r2SCAN gives La4Pt3Au (space group Pmm2) a single-crystal elastic constant C11 of 108 GPa, a single-crystal elastic constant C12 of 65.3 GPa, a single-crystal elastic constant C13 of 70.8 GPa, a single-crystal elastic constant C22 of 106 GPa, a single-crystal elastic constant C23 of 83.9 GPa and a single-crystal elastic constant C33 of 106 GPa.